Calculated properties

| formula | system | method | remark | result |
|---|---|---|---|---|
| single-layer SnS-type Pb2SeTe with upper Pb/Se and lower Pb/Te atoms | relaxed from a polar start | HSE06 on r2SCAN+rVV10 geometries | not checked against measurements | calculated band gap 1.52 eV |
| luzonite Ga0.75Al0.25As | Ca replacing Ga, an ordered alloy | HSE06 | - | distance from the Ca atom to its nearest neighbour, As (charge 0) 2.76 Å; displacement of the Ca atom from the lattice site (charge 0) 0.39 Å; distance from the Ca atom to its nearest neighbour, As (charge -1) 2.72 Å; displacement of the Ca atom from the lattice site (charge -1) 0.05 Å |